orthorhombic Ag₄Au₂TaNbSe₄S₄ (Pmm2) by HSE06 hybrid DFT (remark: doubtful: it includes the strain energy of another functional's geometry) → Ag₄Au₂TaNbS₈–Ag₄Au₂TaNbSe₈ mixing energy (P-4m2 endmembers as reference) -2.274 meV per atom